Q: What does PBEsol on rescaled r²SCAN geometries give for the Heᵢ defect in TaC (tantalum(IV) carbide) (space group No. 225) (He(g) → He at the minimum-energy site, neighbors: 4 C, 4 Ta) (remark: not checked against measurements)?
A: The dissolution energy neglecting zero-point vibrations is 5.90 eV and the solution energy with zero-point vibrational energy (ZPVE) evaluated at the r2SCAN level is 6.04 eV.

Q: What does HSE06 ΔSCF on r²SCAN geometries give for the N_{O}–Y_{Hf} complex in HfZrO₄ (hafnium zirconate) (space group No. 7) (polar orthorhombic phase, Hf and Zr in alternate (001) planes, charge +2, on the O site with 2 Zr at 2.04 to 2.16 Å and 1 Hf at 2.13 Å, atom: Y with 7 O at 2.14 to 2.98 Å, part of the defect) (remark: such values missed their lab check, which had only other elements)?
A: The Y 3d binding energy minus that of yttrium substituting for hafnium in charge state -1 is 0.77 eV.

Q: What does rev-vdW-DF2//r²SCAN+rVV10 give for the reaction SiH2Cl2(g) → SiHCl2* + H* (dissociative adsorption) at the two atoms of one dimer (bare Si and bare Si) on 2×1-reconstructed clean Si(001) surface at +1.5% biaxial in-plane strain (2.44 nm² simulation cell) (remark: not checked against measurements)?
A: The adsorption energy before reaction (negative if bound) is -0.50 eV.

Task: estimate the DD-r²SCAN result for the Taᵢ defect in m-hafnium(IV) oxide (most stable geometry for each charge state) (remark: not checked against measurements).
Answer: relaxation volume for q = -1, EF at the VBM 16.7 Å3, relaxation volume ΔV_rel of the -1 charge state, Fermi energy at the conduction band edge 15.5 Å3, linear strain dependence of the formation energy under in-plane biaxial tension on (001), defect charge -1, Fermi level pinned at the valence band edge -318 meV/% and ∂E_form/∂ε for [100] uniaxial loading with free lateral relaxation, tensile strain positive, charge -1, Fermi energy at the VBM -200 meV/%

Task: estimate the PBE0-D3(BJ)/SMD//B3LYP-D4 with no outer waters and a literature proton hydration energy result for the aqueous equilibrium [Au(HSO4)(H2O)3]²⁺ ⇌ [Au(HSO4)(OH)(H2O)2]⁺ + H⁺ (ligand, in any protonation state: sulfate) (remark: the same calculation in ωB97M-V/SMD missed its lab check; the method's mean absolute error on like measurements is 4.1 log units).
Answer: pK_a at 25 °C -16.2

Task: estimate the optB88-vdW//rev-vdW-DF2 result for the elementary step CHOH* → COH* + H* on the Si-terminated (210) surface of HfSi (cell with b < c < a) (remark: not checked against measurements).
Answer: reaction energy E_rxn, non-interacting separate adsorbates 0.47 eV

Q: What does rev-vdW-DF2 with HSE06 band edges give for the Nb_{Y} defect in rhombohedral yttrium oxide fluoride (Δμi = 0 for all elements, relative to the elemental phases) (remark: not checked against measurements)?
A: The energy of defect formation with the Fermi level at the gap centre is 3.81 eV and the ground-state defect charge for EF − EV = Eg/2 is 2 e.

Task: estimate the DFT-r2SCAN result for the Bᵢ defect in GaP (gallium monophosphide) (remark: the spin is unsure; a lower state may be missing).
Answer: unpaired electron number in the q = +3 state 0.0, unpaired electron number in the q = +1 state 0.0, unpaired electron number in the q = 0 state 1, unpaired electron number in the q = -1 state 0.0 and on-site magnetic moment of B in the 0 charge state, integrated over the PAW sphere 0.13 μB

Q: What does TASK give for a normal Ge-Ge bond near the interface between nitrided GeO₂ and Ge(001) (1.1 Å into the Ge from interface 2, at a site bonded to 3 Ge + 1 N) (remark: one site in one model; its rebonding leaves an atom further out short of a bond; the same calculation in HSE06 missed its lab check)?
A: The U_eff = E(q+1) + E(q−1) − 2E(q) at q = +1 is -1.60 eV.

Task: estimate the DFT-r2SCAN result for an O atom (bonded to 1 Ga and 3 Zn; 2.92 Å from the defect) at an O vacancy (charge +2; the missing O was bonded to 3 In and 1 Zn; nearest metals Zn at 2.0 Å, In at 2.2 Å, In at 2.6 Å, Zn at 2.8 Å and In at 3.2 Å) in amorphous phase of In-Ga-Zn-O with 2:1:2 cation stoichiometry (remark: not checked against measurements; a learned potential made the glass; without the cell's charged background, about 0.2 eV higher per unit of positive charge; with the core hole its sign may differ).
Answer: initial-state oxygen 1s core-electron binding energy minus its mean value in the film without defects 0.17 eV and O 1s binding energy shift in the initial-state approximation, relative to the same atom without the defect 0.29 eV

Task: estimate the r²SCAN+rVV10 result for the band of the skeletal bend at CH bonded to two C and Hf (the lower in wavenumber of 2 such; 4 modes per cell) at the reacting site after the step O-H* + HfCp2Me2 → O-Hf(C5H5)2Me* + CH4 on α-cristobalite SiO2(101) with 4.9 single silanols per nm² (1.6 nm² cell) (remark: such values missed their lab check in r2SCAN+rVV10; the product may have lower forms).
Answer: intensity-weighted mean harmonic frequency 628 1/cm and harmonic wavenumber ν̃ of the deuterated analogue (D instead of H) 554 1/cm

Task: estimate the CCSD(T)//ωB97X-D3(BJ) result for MoHF₅ + BH₃ → MoH₂F₄ + BH₂F (gas-phase ligand exchange) (remark: not checked against measurements; a species has a lower, rearranged form).
Answer: reaction enthalpy ΔHr (298 K) -104.0 kJ/mol

Task: estimate the rev-vdW-DF2 result for the reaction Ru(C2H5)Cp(CO)2* + O* → Ru(cyclo[CCHCHCHCH])(C2H5)(CO)2* + OH* on Ru(10-11) (remark: this method missed its lab check).
Answer: ETS − EIS, with the reactants adsorbed separately as the initial state 0.94 eV

Task: estimate the DD-r²SCAN result for the v_{In}–Hᵢ complex in InGaZnO₄ (indium gallium zinc oxide) (space group No. 10) (ordered-cation cell, In site, coordination number 6 (O), d_avg = 2.19 Å, M = 2 μB (q = +2), M = 1 μB (q = +1)) (remark: the same atoms are lower as another defect; such values missed their lab check).
Answer: reorganisation energy λ for q = +1, starting at the q = +2 equilibrium geometry 2.17 eV

Q: What does rev-vdW-DF2 give for the CdCl₂ (top)/HfSe₂ (bottom) bilayer with antiparallel alignment and AbC BaC stacking (stacking sequence read from the bottom up, capital letters denote anions, lattice-matched by strain) (remark: not checked against measurements)?
A: The potential step (top vacuum minus bottom vacuum) is 25.1 mV, the interlayer shear mode of rigid layers is 12.4 1/cm and the rigid-layer compressional mode frequency is 28.9 1/cm.

Q: What does HISS give for a near-interface V_Si-H defect at SiO₂ on the polar faces of 4H-SiC (distance from interface 1 0.7 Å, within 4H-SiC, (0001) Si-face in contact with SiO₂) (remark: one site in one model; not checked against measurements)?
A: The binding energy Eb referenced to an isolated H atom, positive for a bound state, with the defect charge unchanged at -2 is 4.43 eV, the binding energy Eb referenced to an isolated H atom, positive for a bound state, with the defect charge unchanged at -3 is 4.52 eV and the H binding energy relative to the gas-phase atom (positive when bound, electron chemical potential at the 4H-SiC CBM) is 4.52 eV.

Task: estimate the DFT-r2SCAN result for substitutional B on the Si site at a perfect screw dislocation in SiC (carborundum) (space group No. 216) (Burgers vector 1/2⟨110⟩, line along ⟨110⟩, core structure: glide set, reconstructed with a double period, one defect per 12.3 Å of line).
Answer: nearest-neighbour distance of B in the bulk, charge state -1 1.77 Å and net charge on the boron atom from Löwdin population analysis, for the bulk defect with total charge -1 0.10 e

Task: estimate the RPBE//rev-vdW-DF2 result for hydrogen transfer to the surface (Si₃H₈* → SiH₃SiHSiH₃* + H*) on Si-terminated C54-TiSi₂(111) with an initial I adatom density of 5.9 nm⁻² (periodic surface cell of 1.36 square nanometres) (remark: the surface itself rearranges; the layer rearranges into a higher form than its reference, and a lower one may exist; the layer has a lower arrangement that the search missed).
Answer: activation energy of the reverse reaction from the separately adsorbed products 0.48 eV

Task: estimate the LAK ΔSCF on r²SCAN geometries result for an O atom (bonded to 1 W at 2.00 Å and 2 Zr at 2.09 to 2.12 Å; 3.4 Å from the defect's centre; 2.1 Å into the orthorhombic Hf0.5Zr0.5O2 from the electrode's outer plane that the polarization points towards) at C on O's site (in the electrode's outer plane that the polarization points towards) in a stack of W(001)/o-Hf₀.₅Zr₀.₅O₂/W(001) capacitor with an excess of 6.0 O/nm² (remark: atoms' shifts narrowly missed their lab check; one small model of the interface; the stack has a lower, rebuilt form; atoms move off their sites).
Answer: O 1s chemical shift relative to the same atom in the absence of the defect 0.82 eV

Q: What does rev-vdW-DF2 give for *Mo(NH₃)(PF₃)₃ → *Mo(NH₃)(PF₃)₂ + *PF₃ on β-Mo₂N(001) (Mo/N-terminated) (remark: this method missed its lab check; a lower path, on which other bonds change too, may exist; only an estimate, as no saddle converged)?
A: The energy barrier for the surface reaction from the adsorbed initial state is 0.48 eV.

Task: estimate the B2GP-PLYP-D3(BJ)//ωB97X-D3(BJ) result for the gas-phase dissociative electron attachment e⁻ + YCp2(SiH3) → YCp2⁻ + SiH3 (remark: not checked against measurements).
Answer: thermochemical threshold at 0 K 2.54 eV

Task: estimate the RPBE//rev-vdW-DF2 result for cleavage of CH₄* into CH₃* and H* on CoAl(110) with Al/Co termination and 7.7 preadsorbed CH₃ per nm² (periodic surface cell of 0.91 square nanometres) (remark: the program warned about an electronic state; the barrier may be too high, as the path starts above the reactants' lowest state).
Answer: activation energy of the reverse reaction from the separately adsorbed products 0.62 eV

Task: estimate the DFT-HSE06 result for a Ga vacancy near the GaN(1-100)/SiO₂ interface (distance from interface 2 into GaN = 4.3 Å, 4 bonds to N) (remark: one site in one model; this method missed its lab check).
Answer: defect level (-1/-2) above EV of a-SiO₂ 3.14 eV, EC − Et (-1/-2, a-SiO₂) 4.33 eV, trap energy ET − EV for the -2/-3 transition, with respect to the GaN valence band 2.41 eV, E_CBM(GaN) − ε(-2/-3) 0.80 eV, defect level (-2/-3) above EV of a-SiO₂ 3.68 eV and EC − Et (-2/-3, a-SiO₂) 3.80 eV

Task: estimate the transition-state theory on r²SCAN+rVV10 result for the reaction In(CH3)3(g) → In(CH3)2* + CH3* (dissociative adsorption) at two atoms of one trimer (bare As and bare As) on clean InAs(111)B-2×2 (1.92 nm² cell) (remark: this method missed its lab check on barriers).
Answer: log10 of the rate in s⁻¹ per unoccupied site for gas-phase reactant at 1 Torr crossing the barrier at 400 °C -3.9, log10 of the rate in s⁻¹ per unoccupied site for gas-phase reactant at 1 Torr crossing the barrier at 550 °C -3.1, log10 of the rate in s⁻¹ per unoccupied site for gas-phase reactant at 1 Torr crossing the barrier at 700 °C -2.5, log10 of the rate constant in s⁻¹ from the adsorbed state at 400 °C 3.9, log10 of the rate constant in s⁻¹ from the adsorbed state at 550 °C 5.5 and log10 of the rate constant in s⁻¹ from the adsorbed state at 700 °C 6.5

Task: estimate the PBEsol on r²SCAN geometries result for interstitial Ni diffusion in Hf (hafnium metal) (space group No. 194) (remark: not checked against measurements; a lower path may be missing).
Answer: solution energy at the highest saddle point, relative to bulk Ni 1.57 eV

Task: estimate the HSE06 ΔSCF on r²SCAN+rVV10 geometries result for a Ga atom (in C4H10Ga; bonded to 2 C, and to Ge of the surface) of reacted GaEt3 (split into C4H10Ga (on Ge) and C2H5 (on Si)) on pristine Si₀.₅Ge₀.₅(100) with buckled dimers in a p(2×2) arrangement (0.82 nm⁻² coverage) (remark: not checked against measurements; one random arrangement of the alloy; other products may be lower).
Answer: Ga 2p3/2 XPS binding-energy shift referenced to Ga bonded to 3 C in gaseous Ga(C2H5)3 -0.84 eV

Q: What does RPBE//r²SCAN+rVV10 give for the reaction SiH3* → SiH2* + H* (decomposition of an adsorbed fragment; the group's H moves to a surface Ge atom that is three or more bonds from its site, and its Si atom bonds to a surface Ge atom that is two bonds from its site) at the two atoms of one dimer (Ge-SiH3 and Ge-H) on otherwise clean Ge(001)-2×1 with in-plane strain ε∥ = −3.0% (2.41 nm² simulation cell) (remark: r2SCAN+rVV10 missed its lab check on barriers; a lower path may exist; a state with two lone dangling bonds may have a lower, spin-polarized form)?
A: The activation barrier is 1.68 eV and the reverse reaction barrier is 1.06 eV.

Task: estimate the optB88-vdW on rev-vdW-DF2 geometries result for an ordered monolayer of the amine C18H39N (R-NH2 → RNH2*, R = octadecyl) on bare (111)-oriented iridium surface (3.93 × 10¹⁴ molecules/cm², 1 per cell) (remark: not checked against measurements; noisy by about 0.05 eV).
Answer: φ (uncoated substrate) 5.77 eV

Q: What does PBE0-D3(BJ) on r²SCAN+rVV10 geometries give for the reaction Si-O + H2 → Si-H + H-O of one molecule with one Si-O bond in amorphous phase of ZrSiO₄ (for cleavage of one 1.67 Å bond chosen for its low final-state energy, with attack on Si bound to 4 O and the leaving O bridging 1 Si and 2 Zr at 98° and 105° to the cleaved bond) (remark: not checked against measurements; a learned potential made the glass; the search is unsure in glasses with a metal)?
A: The E(pre-reaction complex) − E(empty glass) − E(free molecule) is -0.11 eV.

Task: estimate the ωB97M-V/SMD//B3LYP-D4 result for the oxidation of the Si–Ge bond in SiGe (modeled by the cluster SiH₃-GeH₃) by H₂O₂ combined with HF in aqueous solution (+3 explicit H2O, [preassociated etchant] = 1 M, stepwise oxidation) (remark: this method missed its lab check; ωB97M-V's barriers for Ge and SiGe are far above those from measured etch rates).
Answer: ΔG‡ at 25 °C (maximum rise in G from the reactants or any prior minimum) 130.7 kJ/mol and log10 k (Eyring, per bond, k in s⁻¹, 25 °C, 1 M preassociated etchant) -10.1

Task: estimate the DFT-r2SCAN result for Au on N's site in Nb2N (space group P-31m) (the lowest of the inequivalent sites).
Answer: Bader charge on Au -1.67 e, local magnetic moment on Au 0 μB, V_rel 23.3 Å3, closest Au-Nb contact 2.53 Å and closest Au-N contact 3.16 Å

Q: What does DFT-r2SCAN give for the Be_{In}–N_{P} complex in InP (indium monophosphide) (charge +2, Cs symmetry, local vibrational mode: the 4th highest of 9 found about its light atoms)?
A: The ν_harm(¹⁵N) − ν_harm(¹⁴N) for isotopic substitution of the defect N is -0.2 1/cm.